We ran r2SCAN on a Cl-for-Te substitution (Cl_Te) in ordered CdSe0.5Te0.5 in P3m1 (1 in 9) and found that its unit cell dimension a is 4.488 Å, its unit-cell parameter c is 7.366 Å, its doped-site bond distance d_avg, averaged over the 4 nearest neighbours is 2.931 Å and its change in average atomic volume is 0.401 %.